Simulation summary

[r²SCAN] Ti4NbN5 (C2/m, no. 12), +2% uniaxial strain along [100], other dimensions held: average DOS within approximately ±0.2 eV of the Fermi level = 0.432 states/eV per atom
[PBE] rocksalt titanium monocarbide, +1.5% biaxial strain in the (001) plane: average DOS within approximately ±0.2 eV of the Fermi level = 0.152 states/eV per atom, avg. Fermi velocity v_F = 5.691 10⁵ m/s, strain energy E_s = 6.405 meV atom⁻¹, avg. in-plane stress (+ = tension) = 7.928 GPa
[PBE+D3(BJ)] PVSe4 (P-6m2, no. 187): average DOS within approximately ±0.2 eV of the Fermi level = 0.321 states/eV per atom, spin polarization P close to the Fermi level = -9.18 %, largest on-site spin moment = 0.885 μB
[PBEsol] Bi2P2Se3 (R-3m, no. 166): average DOS within approximately ±0.2 eV of the Fermi level = 0.270 states/eV per atom